Simulation summary

Compound  Space group  Case  Functional  Remark  Result
tetragonal Hf2Si  I4/mcm, No. 140  -  DFT-PBEsol  not checked against measurements  squared Drude plasma energy (along a) 7.90 eV²; squared Drude plasma energy (along c) 23.5 eV²
silicon (100)-(2×1) surface passivated with one OH and one H per dimer, OH groups in a line on one side of the dimer row  -  reaction O-H* + SiMe3(NMe2) → O-SiMe3* + HNMe2 (first ligand exchange), in-plane supercell area 1.18 nm²  RPBE//r2SCAN+rVV10  not checked against measurements  adsorption energy before reaction (negative if bound) 0.05 eV; reaction energy (from the separated reactants to the separated products) -0.58 eV; reaction energy (from the separated reactants to the adsorbed products, before desorption) -0.42 eV; desorption energy of the gaseous product -0.16 eV
the reaction Ni(CH2CHCH2)Cp(g) + 1.089 AlH(CH3)2(g) → NiAl(s) + 0.08929 AlCp(g) + 1.946 CpH(g) + 11/4 H2(g)  -  -  ωB97M-V with measured sublimation enthalpies and rev-vdW-DF2's formation energy of the solid  this method missed its lab check  reaction enthalpy at 298 K -1.41 eV
amorphous Si3N4 network  -  one H2 molecule, passing through a ring of 4 Si and 4 N at one periodic cell's bottleneck, centred 1.65 Å from the nearest atom of the undisturbed structure, closest contact 1.89 Å between H of the gas and N of the glass  transition-state theory on r2SCAN+rVV10  not checked against measurements; a learned potential made the glass; for the intact gas, which may also react with the glass; uncertain by an order of magnitude or more; a real film may be far more permeable  log10 of the permeability in mol/(m s Pa) (that cell's, dilute gas, 25 °C) -72.2; log10 of the permeability in mol/(m s Pa) (that cell's, dilute gas, 200 °C) -50.7; log10 of the permeability in mol/(m s Pa) (that cell's, dilute gas, 400 °C) -39.8; log10 of the permeability in mol/(m s Pa) (that cell's, dilute gas, 900 °C) -28.8
SiO2 on Si0.75Ge0.25(001) pseudomorphic to Si  -  model's 12 Si atoms bonded to four Si in the Si0.75Ge0.25 in a stack  PBEsol on HSE06 geometries  atoms' shifts narrowly missed their lab check; one small model of the interface; the alloy is an ordered stand-in; the frozen core made Si's shifts 12% too large in test molecules  mean initial-state Si 2p binding-energy shift (relative to the mean line inside the Si0.75Ge0.25) -0.28 eV; lowest initial-state Si 2p binding-energy shift (relative to the mean line inside the Si0.75Ge0.25) -0.53 eV; highest initial-state Si 2p binding-energy shift (relative to the mean line inside the Si0.75Ge0.25) -0.06 eV
amorphous Ga-Zn oxide (Ga:Zn = 5:1)  -  Ga atom (bonded to 4 O at 1.83 to 1.92 Å), defect-free, quenched sample 1  LAK on r2SCAN geometries  such values missed their lab check; a learned potential made the glass  quadrupole coupling C_Q of ⁷¹Ga 19.3 MHz
oxygen vacancy (V_O) in amorphous gallium zinc oxide with Ga:Zn = 2:1  -  average over sites  HSE06 (relaxed in HSE06)  a learned potential made the glass; not checked against measurements; in r2SCAN it would probably ionise first at most sites; a larger cell would probably lower r2SCAN's barrier at some sites  lowest single-hop barrier (charge 0, the vacancy moves) 1.84 eV
perovskite CaTiO3 with 2 La for Ca and 2 Al for Ti in 8 formula units  -  one quasi-random cell, stress-free, space group P1, pseudocubic axes a ≤ b ≤ c  DFT (LDA)  not checked against measurements; the perovskite cell's tilts and polarity may come from its cation order; the cell is polar, so this may be a frozen ferroelectric's response; includes local shifts around the defects  ionic polarization from formal charges 4.1 μC/cm²
bare W(110)  -  ordered monolayer of the thiol C11H22S (R-SH → RS* + ½ H2, R = undec-10-enyl)  BEEF-vdW on rev-vdW-DF2 geometries  this kind of calculation missed its lab check  packing density with the lowest energy per molecule (out of 3.54, 4.04 and 4.72) 3.54 molecules/nm²
HfZrO4  Pc  vacancy of O next to a vacancy of O, polar orthorhombic phase, Hf and Zr in alternate (001) planes, charge +1, spin 1/2, on the O site with 1 Hf and 2 Zr at a mean 2.11 Å and the O site with 2 Hf and 2 Zr at a mean 2.19 Å, about C1 symmetry, nucleus: Zr with 6 O at 2.10 to 2.21 Å, with the most spin  hybrid DFT (HSE06)  the isotropic part is numerically unsure by about 3 MHz; the isotropic part lacks core polarization  principal ⁹¹Zr hyperfine value (smallest in size) -95.0 MHz; principal ⁹¹Zr hyperfine value (middle in size) -98.0 MHz; principal ⁹¹Zr hyperfine value (largest in size) -140 MHz
bare TiN(100)  -  isopropoxodimethylaluminium adsorbed, 1.16 nm² cell  transition-state theory on r2SCAN+rVV10  not checked against measurements  Arrhenius activation energy of molecular desorption (250 °C) 2.81 eV; log10 of the prefactor of molecular desorption in s⁻¹ (250 °C) 20.4; log10 of the rate constant of molecular desorption in s⁻¹ (150 °C) -13.1; log10 of the rate constant of molecular desorption in s⁻¹ (250 °C) -6.7; log10 of the rate constant of molecular desorption in s⁻¹ (350 °C) -2.3; log10 of the rate constant of molecular desorption in s⁻¹ (450 °C) 0.8
α-Al2O3  R-3c, No. 167  antimony incorporated on the aluminum sublattice, μ_tot(q = +2) = 0 μB, μ_tot(q = +1) = 1 μB  DFT (r2SCAN)  one charge is never the lowest (negative U); this method missed its lab check  transition level above valence band (+2/+1) 3.50 eV; transition level below conduction band (+2/+1) 3.65 eV
cubic Cu  Fm-3m, No. 225  Al-Ti pair (Al on Cu's site and Ti on Cu's site), 108-atom host supercell  DFT (r2SCAN)  not checked against measurements; only an order of magnitude, with no vibrational entropy  log10 of the equilibrium pairing constant (the pairs' concentration over the product of the lone atoms', all per host atom, in dilute solution at 100 °C) 1.7; log10 of the equilibrium pairing constant (the pairs' concentration over the product of the lone atoms', all per host atom, in dilute solution at 400 °C) 1.6
oxygen vacancy occupied by two hydrogen atoms in low-density amorphous InGaZnO4 (4.75 g/cm³)  -  8 electron-trapping sites sampled, Fermi level at the CBM  HSE06 (relaxed in HSE06)  a learned potential made the glass; not checked against measurements  share of sites whose stable charge is +2 62 %; share of sites whose stable charge is 0 38 %
amorphous Al2O3 on β-Ga2O3(-201)  -  O atom (bonded to 3 Al at 1.74 to 1.90 Å; 2.6 Å from the defect's centre; 4.7 Å into the amorphous Al2O3 from the interface) at an O vacancy (charge +2; 5.4 Å into the amorphous Al2O3 from the interface) in a stack  HSE06 ΔSCF  atoms' shifts narrowly missed their lab check; one small model of the interface; the glass has partly ordered; includes a wider rearrangement of the stack; atoms move off their sites  core-level O 1s binding-energy shift (relative to the same atom without the defect) 0.70 eV
gas-phase electron-impact dissociative ionization VO(NH2) + e⁻ → NH2⁺ + VO + 2e⁻  -  -  CCSD(T)//ωB97X-D3(BJ)  not checked against measurements; some of this molecule's thresholds have a large triples correction  thermochemical threshold energy at 0 K 14.53 eV